| formula | symmetry | case | method | distance between Sn and its nearest neighbor O in the 0 charge state [Å] | displacement of Sn from the lattice site in charge state 0 [Å] | distance between Sn and its nearest neighbor O in the -2 charge state [Å] | displacement of Sn from the lattice site in charge state -2 [Å] |
|---|---|---|---|---|---|---|---|
| ZrO2 | Pca21 | Sn on Zr's site | DD-RSH-CAM | 2.01 | 0.12 | 2.18 | 0.16 |